* hexagonal LaH$_3$ (lanthanum trihydride) [P6$_3$/mmc]: HSE06 ΔE$_f$ -0.67 eV per atom
* trigonal Sn$_3$Si$_4$C$_5$ [P3m1]: MS-B86bl (remark: doubtful: it includes the strain energy of another functional's geometry) ΔE$_f$ 0.91 eV per atom
* trigonal SbSeBr (antimony selenobromide) [P3m1], P3m1 chemical order, 38% hetero-pairs: rSCAN (remark: doubtful: it includes the strain energy of another functional's geometry) ΔE$_f$ -0.51 eV per atom
* trigonal KAg$_3$ZnC$_6$N$_6$ [P312]: WC (remark: doubtful: it includes the strain energy of another functional's geometry) ΔE$_f$ 0.30 eV per atom
* tetragonal VAs (vanadium arsenide) [I4$_1$md]: r2SCAN ΔE$_f$ -0.54 eV per atom
* tetragonal LaYAl$_2$O$_6$ [P4/mmm]: r2SCAN+rVV10 (remark: doubtful: it includes the strain energy of another functional's geometry) ΔE$_f$ -3.71 eV per atom
* tetragonal YCuC [P4$_2$/mmc]: r2SCAN+rVV10 ΔE$_f$ -0.31 eV per atom
* trigonal NbW$_3$S$_3$Se$_5$ [P3m1]: r2SCAN+D3(BJ) ΔE$_f$ -0.81 eV per atom
* monoclinic Pb$_4$Sn$_2$Te$_3$Se$_3$ [C2/m]: r2SCAN ΔE$_f$ -0.48 eV per atom
* tetragonal Pd$_5$AgSe [P4/mmm]: HSE06 ΔE$_f$ -0.26 eV per atom
* TaRh5 [Cmmm]: r2SCAN+D3(BJ)-ATM ΔE$_f$ -0.42 eV per atom
* triclinic LiBaSbICl$_5$ [P1]: HSE06 (remark: doubtful: it includes the strain energy of another functional's geometry) ΔE$_f$ -1.62 eV per atom